Simulation summary

The (100) surface plane of tetragonal Sr₂Ca₂Mg in I4/mmm, tetragonal (4.2 Å thick layer) was studied in PET-OMAD-S (machine-learned potential), where its γ_surf equals 0.5 J/m2.
The (100) surface plane of monoclinic Tc₂P₃ in C2/m, monoclinic (20.4 Å thick layer) was studied in rVV10 (remark: doubtful: it includes the strain energy of another functional's geometry), where its γ_surf equals 1.3 J/m2.